DFT results

formula	space group	system	functional	result
strontium platinum nickel oxide (Sr2PtNiO6)	R-3	-1% (11-20) biaxial strain	GGA-PBEsol	density of electronic states g(E) within roughly 0.2 eV on either side of the Fermi level 0.549 states/eV per atom; E_strain 1.685 meV atom⁻¹; mean biaxial stress (tension positive) -2.215 GPa
RbSbV2O6	I-42m	at 9 GPa	r²SCAN	density of electronic states g(E) within roughly 0.2 eV on either side of the Fermi level 0.323 states/eV per atom; spin polarisation of the electronic states near the Fermi level 99.99 %; highest spin moment of any atom 1.076 μ_B